Calculated properties

Formula	Case	Theory	Remark	Distance between the film's outermost cation plane and the first electrode plane [angstrom]	Electrode rumpling (first atomic layer) [angstrom]	Bader charge per unit area of the electrode half nearer the interface [e/nm²]	Mean Bader charge q_Bader of the film's outermost N [e]	Largest outward offset of the film's N from its terminal cation layer [angstrom]
wurtzite Al0.67Sc0.33N(0001) capacitor with short-circuited Al(111) electrodes	8 cation planes thick, ordered alloy with zigzag chains of the rarer cation, fcc Al strained to fit the film, abrupt single-domain model, with 2/3 N added for each outermost cation at its top interface, polarized toward the top interface, at the interface that the polarization points away from	r²SCAN+rVV10	not checked against measurements; an electrode reconstructed	2.58	0.84	5.72	-2.28	0.58